Calculated properties

We ran PBE on a neutral Sb-on-Pt antisite in half-Heusler MgPtSb (F-43m) (24-atom cell) and found that its mean outward NN displacement Δr around the defect is 0.228 Å and its largest atomic shift in the host crystal is 0.231 Å. We ran PBE on neutral Si on the Sn site (site 2 of 2) in Sn2GeSiO8 (Cmm2, no. 35) (24 atoms per supercell) and found that its mean outward NN displacement Δr around the defect is -0.175 Å and its largest atomic shift in the host crystal is 0.218 Å. We ran PBE on a neutral As monovacancy (site 1 of 2) in Al4As3Sb (Amm2, no. 38) (32 atoms per supercell) and found that its mean outward NN displacement Δr around the defect is -0.133 Å and its largest atomic shift in the host crystal is 0.913 Å. We ran PBEsol on a neutral Si monovacancy (site 1 of 4) in titanium tantalum silicide (TiTaSi4) (Amm2, no. 38) (30 atoms per supercell) and found that its mean outward NN displacement Δr around the defect is -0.060 Å and its largest atomic shift in the host crystal is 0.273 Å. We ran LDA on neutral vanadium on the Ti site in titanium vanadium oxide (TiVO4) (Cmmm, no. 65) (24 atoms per supercell) and found that its mean outward NN displacement Δr around the defect is -0.037 Å and its largest atomic shift in the host crystal is 0.051 Å. We ran PBE on a neutral Lu monovacancy (7-fold site) in lutetium orthoaluminate (Cm, no. 8) (30 atoms per supercell) and found that its mean outward NN displacement Δr around the defect is 0.214 Å and its largest atomic shift in the host crystal is 0.294 Å. When a neutral Hf monovacancy in hafnium niobium chromium nitride (HfNbCrN3) (P3m1, no. 156) (24 atoms per supercell) is calculated with PBE (remark: doubtful: the cells may differ in a second way, such as a distortion that only some of them made, so their differences needn't come from the stated change), the mean outward NN displacement Δr around the defect is 0.122 Å and the largest atomic shift in the host crystal is 0.405 Å. When a neutral Nb vacancy (next to 3 C and 3 N) in Nb2WCN2 (P3m1) (24-atom cell) is calculated with r²SCAN, the mean outward NN displacement Δr around the defect is 0.064 Å and the largest atomic shift in the host crystal is 0.124 Å. When neutral Si on the Ge site (site 2 of 2) in Ge2SiN4 (Cc, no. 9) (28 atoms per supercell) is calculated with PBE, the mean outward NN displacement Δr around the defect is -0.097 Å and the largest atomic shift in the host crystal is 0.104 Å. When a neutral Zn monovacancy (site 1 of 4) in magnesium cadmium zinc oxide (MgCdZn4O6) (P3m1, no. 156) (36 atoms per supercell) is calculated with PBE, the mean outward NN displacement Δr around the defect is 0.310 Å and the largest atomic shift in the host crystal is 0.400 Å. When a neutral Mg monovacancy (site 1 of 3) in MgCdSSe (Pmm2, no. 25) (24 atoms per supercell) is calculated with PBEsol, the mean outward NN displacement Δr around the defect is -0.245 Å and the largest atomic shift in the host crystal is 0.255 Å. When a neutral Ni-on-Si antisite (next to 4 Ni) in CoNi3Si8 (Pmmm) (24-atom cell) is calculated with PBEsol, the mean outward NN displacement Δr around the defect is 0.156 Å and the largest atomic shift in the host crystal is 0.234 Å. We ran PBEsol on a neutral Se monovacancy in Zn3SSeTe (P3m1, no. 156) (24 atoms per supercell) and found that its mean outward NN displacement Δr around the defect is -0.139 Å and its largest atomic shift in the host crystal is 0.845 Å. We ran r²SCAN on a neutral Pd monovacancy in titanium iridium palladium silicide (Ti2IrPdSi4) (Pm, no. 6) (32 atoms per supercell) and found that its mean outward NN displacement Δr around the defect is -0.172 Å and its largest atomic shift in the host crystal is 0.492 Å. We ran rev-vdW-DF2 on a neutral Te monovacancy in MoSeTe (P-6m2, no. 187) (24 atoms per supercell) and found that its mean outward NN displacement Δr around the defect is -0.096 Å and its largest atomic shift in the host crystal is 0.127 Å. We ran PBE on a neutral Cl-on-Li antisite (next to 1 Br and 5 Cl) in Li4Cl3Br (Cmmm) (32-atom cell) and found that its mean outward NN displacement Δr around the defect is 0.181 Å and its largest atomic shift in the host crystal is 0.609 Å.